Calculated properties

harmonic transition-state theory on rev-vdW-DF2 gives the reaction Ti(CH3CH(CH3)O)4(NH2)* → Ti(CH3CH(CH3)O)3(NH2)* + CH3CH(CH3)O* on N/Ti-terminated TiN(100) (remark: this method missed its lab check on barriers) a log10 of the rate constant of the forward reaction in s⁻¹ at 200 °C of -0.1, a log10 of the rate constant of the forward reaction in s⁻¹ at 300 °C of 2.3, a log10 of the rate constant of the forward reaction in s⁻¹ at 400 °C of 4.0 and a log10 of the reverse rate constant in s⁻¹ at 300 °C, per site at unit coverages of 1.8.
scalar-relativistic MP2 predicts that a single gas-phase pair of neutral V and Lu atoms (lowest state identified, spin-unrestricted SCF) (remark: unlike r2SCAN's) has a number of spin-up minus spin-down electrons with the atoms 0.8 Å apart of 0.00, a number of spin-up minus spin-down electrons with the atoms 1.3 Å apart of 2, a number of spin-up minus spin-down electrons with the atoms 2 Å apart of 0.00 and a number of spin-up minus spin-down electrons with the atoms 2.2 Å apart of 0.00.
r2SCAN+rVV10 predicts that an isolated Ar atom on suspended monolayer h-BN with one B monovacancy has a zero-point energy correction at the permeation transition state relative to the free gas of 0.040 eV.
a collision-limit estimate on PBE0-D3(BJ) predicts that the gas-phase reaction WF5I → WF5 + I (remark: not checked against measurements) has a log10 k$_{∞}$ (s⁻¹), upper bound, 200 °C of -1.2, a log10 k$_{∞}$ (s⁻¹), upper bound, 300 °C of 2.0 and a log10 k$_{∞}$ (s⁻¹), upper bound, 400 °C of 4.3.
r2SCAN+rVV10 gives Ru(EtCp)2 adsorbed on 4H-SiC(0001), with one OH on each top Si atom (intact molecule, surface coverage 1.02 nm^-2) (remark: an idealized termination) a smallest interatomic distance between non-bonded adsorbate H and surface H atoms of 2.08 Å.
r2SCAN+rVV10 gives the ligand transfer F* + In(CH3)3 → CH3* + InF(CH3)2, which hands CH3 to a top Zn atom (originally bonded to 4 F and 1 O) on fluorinated wurtzite ZnO(10-10), with 11.9 F per nm² (1.34 nm² cell) (remark: the surface is metastable, as it has a lower form) a length of the newly formed C-Zn bond in the product of 1.95 Å.
r²SCAN gives InP [F$\bar{4}$3m, #216] (stretched along [100] with all other stress components relaxed to a constant 8 GPa hydrostatic pressure, stress and strain in excess of their hydrostatic values) (remark: past the first instability in r2SCAN) an enthalpy change ΔH at a tensile strain of 33.8% of 580.1 meV atom⁻¹ and an enthalpy change ΔH at a tensile strain of 35% of 613.8 meV atom⁻¹.
transition-state theory on rev-vdW-DF2//r2SCAN+rVV10 predicts that the reaction O-H* + HfCp(NMe2)3 → O-Hf(C5H5)(NMe2)2* + HNMe2 (HfCp(NMe2)3 = (cyclopentadienyl)tris(dimethylamido)hafnium) at a full inhibitor layer of pivalic acid (bound by tBuCOOH + OH* → C5H9O2* + H2O; 3.3 per nm²) on a-HfO$_{2}$ slab with 6.7 surface OH per nm² (at a gas pressure of 10 Pa, in a 1.19 nm² simulation cell) (remark: not checked against measurements; a surface atom is drawn up, over an unknown barrier; an unconfirmed saddle; one patch of a glass that a learned potential made; with estimated vibrations) has a log10 of the site-normalised net rate (s⁻¹) at 150 °C, parallel reactions not considered of -32.1, a log10 of the site-normalised net rate (s⁻¹) at 250 °C, parallel reactions not considered of -27.3 and a log10 of the site-normalised net rate (s⁻¹) at 350 °C, parallel reactions not considered of -24.1.
HSE predicts that antimony atom replacing selenium in a free-standing 2H-MoSe$_{2}$ monolayer (remark: not checked against measurements) has a charge-neutral formation energy, solid Sb and solid Se references of 2.18 eV.
ωB97M-V//ωB97X-D3(BJ) predicts that e + ZrClBr$_{3}$ → Br + ZrClBr$_{2}$+ + 2e (dissociative ionization, gas phase) (remark: not checked against measurements) has a 0 K thermochemical limit for the reaction of 11.86 eV.
r²SCAN predicts that chromium-doped wurtzite AlN (16.7% of cation sites) (cell relaxed to zero stress, single Al$_{40}$Cr$_{8}$N$_{48}$ SQS, all units switched together via the layered hexagonal phase) (remark: not checked against measurements; an electronic state is unsure) has a polarization reversal barrier of 122.0 meV per formula unit, an energy offset of the reversed-polarization state from the starting state, without dopant migration of 2.9 meV per formula unit and a half of the polarisation reversal 2P_s along the c-axis of 126.2 μC/cm2.
r2SCAN molecular dynamics gives the recoil ejection of Si from the surface of hydrogen-terminated silicon (111) surface with one H on each topmost atom (kick along the outward normal to the Si atom, which has 4 Si-Si bonds to the surface and lies 2.26 Å below the highest atom, 1.15 nm² cell at 0 K) (remark: not checked against measurements) an outward kinetic energy of escaped silicon (estimated, 13.28 eV recoil) of 0.46 eV.
transition-state theory on r2SCAN+rVV10 predicts that MoCl5 adsorbed on a full inhibitor layer of (dimethylamino)trimethylsilane (bound by SiMe3(NMe2) + H* → SiC3H9* + C2H7N; 2.7 per nm²), less one molecule per cell, on a-Al$_{2}$O$_{3}$ slab with 7.2 surface OH per nm² (A = 1.11 nm² per cell) (remark: not checked against measurements; one patch of a glass that a learned potential made; the slab has a lower form; with estimated vibrations) has an Arrhenius activation energy of molecular desorption at 400 °C of 1.45 eV, a log10 of the desorption prefactor of the molecularly adsorbed species in s⁻¹ at 400 °C of 17.1, a log10 of the first-order rate constant for molecular desorption in s⁻¹ at 250 °C of 3.1, a log10 of the first-order rate constant for molecular desorption in s⁻¹ at 400 °C of 6.3 and a log10 of the first-order rate constant for molecular desorption in s⁻¹ at 550 °C of 8.2.
r²SCAN predicts that an O atom (bonded to 4 In; 3.02 Å from the defect) at interstitial H (charge +1; as a hydroxyl; nearest metals In at 2.6 Å, Ga at 2.6 Å, In at 2.6 Å, Ga at 2.6 Å and In at 2.9 Å) in amorphous phase of In-Ga-Zn-O with 2:1:1 cation stoichiometry (remark: such values missed their lab check; a learned potential made the glass; includes a lasting rearrangement of the glass) has a NQCC C_Q for ¹⁷O of -2.66 MHz and an EFG asymmetry parameter η of 0.24.
r²SCAN predicts that an O atom (bonded to 3 In and 1 Zn; 3.64 Å from the defect) at an O vacancy (charge 0; the missing O was bonded to 2 In and 1 Ga; nearest metals Ga at 1.8 Å, In at 1.8 Å, In at 2.7 Å, Ga at 2.9 Å and Zn at 3.3 Å) in a-InGaZnO$_{4}$ (low density, 5.53 g/cc) (remark: such values missed their lab check; a learned potential made the glass) has a NQCC C_Q for ¹⁷O of 2.31 MHz and an EFG asymmetry parameter η of 0.53.
ωB97X-D3(BJ) predicts that the transition state of the gas-phase oxidative addition Mo(CH2CHCH2)Cp(CO) + Si2H6 → Mo(CH2CHCH2)(SiH3)2Cp(CO) (step 2 of 2 along the singlet reaction coordinate) has an imaginary frequency magnitude of 149 cm^-1, a C···Si separation in the additional bonding contact between the reactants of 2.75 Å, a MBO of the extra C–Si bond between the two reactants of 0.13 and a net Hirshfeld charge on the first reactant moiety of 0.31 e.
ωB97M-V//r2SCAN+rVV10 gives the reaction Ga(HCOO)2* + F* + HCOOH(g) → Ga(HCOO)3* + HF(g) at a top Ga atom (originally bonded to 5 F) on GaF3(01-12) at its fivefold site (2.01 nm² cell) (remark: not checked against measurements; a state may be metastable) a ligand uptake energy (negative = exothermic) of 0.26 eV.
r2SCAN+rVV10 gives tricarbonyl(1,3-cyclohexadiene)ruthenium adsorbed on AlN(0001), with NH2 on three in four of the top Al atoms and NH3 on the rest (1.00 nm² cell) (remark: the polar slab has an unscreened field) a nearest-neighbor distance from the molecule's H to surface N of 2.55 Å and a net Bader charge of the adsorbed molecule of -0.03 e.
CCSD(T)//ωB97X-D3(BJ) gives the gas-phase ion-pair formation e⁻ + SnMeF3 → SnMeF2⁺ + F⁻ + e⁻ (remark: not checked against measurements) a 0 K thermochemical limit for the reaction of 9.98 eV.
CCSD(T)//ωB97X-D3(BJ) predicts that electron-impact dissociative attachment of ICl$_{3}$ gas forming ICl$_{2}$ and Cl⁻ (remark: not checked against measurements) has a 0 K thermochemical limit for the reaction of -1.91 eV.
rev-vdW-DF2 gives AlEt3 adsorbed on bare W(110) (coverage 0.88 per nm², reacted: split into AlC2H5 (on W) and 2 × C2H5 (on W), 2 Al-C bonds opened) (remark: the same calculation in r2SCAN+rVV10 missed its lab check; counts from the monomer, though the vapour can be largely dimers; other products may be lower) a reactive adsorption energy E$_{ads}$ vs. gas-phase adsorbate (more negative = stronger binding) of -3.52 eV.
ωB97M-V//ωB97X-D3(BJ) gives gaseous AlCl2(PMe3) (name: dichloro(trimethylphosphine)aluminium) (remark: not checked against measurements) an adiabatic electron affinity E$_{ea}$ of 1.47 eV.
RPBE ΔSCF on r2SCAN+rVV10 geometries predicts that a C atom (in C8H10O2Ru; bonded to 3 H and C; one of 2 alike) of reacted tricarbonyl(2,3-dimethylbutadiene)ruthenium (split into C8H10O2Ru (on Mo) and CO (on Mo)) on clean (110) surface of molybdenum (θ = 0.89 nm⁻²) (remark: not checked against measurements; other products may be lower; the hole is probably overscreened in this small cell; a charge-transfer final state, so the main line may lie higher) has a core-level C 1s binding-energy shift (relative to C bonded to 3 H and C in gaseous Ru(dmbd)(CO)3, after adding the adsorbate-free surface's work function) of -1.31 eV.
r2SCAN-D4/SMD//B3LYP-D4 predicts that the Mo–O bond-breaking reaction of the MoO$_{3}$ model cluster MoO$_{2}$(OH)-OMoO$_{2}$OH with AcOH in water (microsolvated by 3 extra waters, 1 mol/L etchant, metal binds the entering ligand first) (remark: this method missed its lab check; includes the metal's uptake of water; the metal may hold too few waters; forms with a further bridge, which can be much lower, were left out) has a Gibbs free energy of the product complex relative to the separated reactants at 25 °C of 29.5 kJ mol⁻¹.